First-principles data

Q: What does HSE06 hybrid DFT give for a C–Ge defect pair (C$_{\mathrm{i}}$–Ge$_{\mathrm{Si}}$) in Si (charge +1, spin 1/2, about Cs symmetry, nucleus: Si with 4 Si at 2.34 to 2.36 Å, 3.28 Å from the atom with the most spin, mean of 2 alike) (remark: sensitive to the k-mesh; rough, as it's sensitive to the k-mesh; the isotropic part lacks core polarization)?
A: The A$_{iso}$(²⁹Si) is -26.9 MHz and the b(²⁹Si) (A∥ = a + 2b) is -5.01 MHz.

Task: estimate the HSE06 hybrid DFT result for Fe replacing Si in 4H-SiC (4H polytype, charge -2, spin 2, on the hexagonal site of Si, about Cs symmetry, nucleus: Si with 4 C at 1.82 to 1.91 Å, 3.07 Å from the atom with the most spin, mean of 2 alike, the lower in isotropic coupling's size of 2 such) (remark: sensitive to the k-mesh; the isotropic part lacks core polarization).
Answer: A$_{iso}$(²⁹Si) -2.65 MHz and b(²⁹Si) (A∥ = a + 2b) -0.47 MHz

Q: What does r2SCAN on HSE06 geometries give for an O–O defect pair (O$_{\mathrm{i}}$–O$_{\mathrm{N}}$) in β-Si$_{3}$N$_{4}$ (P6$_{3}$/m, no. 176) (charge 0, spin 1/2, on the N site with 3 Si at a mean 1.73 Å, about Cs symmetry, nucleus: Si with 4 N at 1.73 to 1.77 Å, 2.49 Å from the atom with the most spin) (remark: the isotropic part lacks core polarization)?
A: The A$_{iso}$(²⁹Si) is -2.79 MHz and the b(²⁹Si) (A∥ = a + 2b) is -0.60 MHz.